Simulation summary

With DFT (PBE), we obtain for orthorhombic ordered Sn0.5Ge0.5O2 (Cmmm, no. 65) (-1.5% uniaxial strain parallel to [001]) (remark: without LO-TO splitting) a highest optical phonon frequency at Γ of 736 cm^-1.

Calculations on In3ScO6 (R3) with DFT (PBE) yield a ρ_calc of 6.242 g/cm³, an average nearest-neighbor distance of 2.124 Å, a lattice parameter a of 5.518 Å, a c-axis lattice parameter of 14.69 Å and an avg. NN distance at the Sc site (6 neighbors) of 2.148 Å.

Calculations on monoclinic TaNbO5 (P21/m, no. 11) ((001) plane strained biaxially by +3%) with PET-OMAD-S (machine-learned potential) yield a V/N of 14.3 Å^3/atom.

Calculations on fcc cadmium with AM05 (remark: doubtful) yield a ⟨v_F⟩ of 14.47 10⁵ m/s.